| crystal | case | functional | remark | initial-state ΔBE(In 1s) vs. the In mean in the defect-free film [eV] | change in the atom's initial-state In 1s binding energy on introducing the defect [eV] |
|---|---|---|---|---|---|
| amorphous In-Ga-Zn oxide (In:Ga:Zn = 3:2:1) | In atom (bonded to 5 O; to 6 O without the defect; 2.40 Å from the defect) at an O vacancy holding one H (charge -1; as H on metal; the missing O was bonded to 1 In, 1 Ga and 2 Zn; nearest metals Ga at 1.8 Å, Zn at 2.1 Å, In at 2.4 Å, Zn at 2.7 Å and Ga at 3.2 Å) | DFT-r2SCAN | not checked against measurements; a learned potential made the glass; it may ionize in a larger cell; metals trap two of the electrons, and in HSE06 such forms are almost never as stable as charge +1; without the cell's charged background, about 0.2 eV higher per unit of positive charge; with the core hole its sign may differ | 0.25 | 0.55 |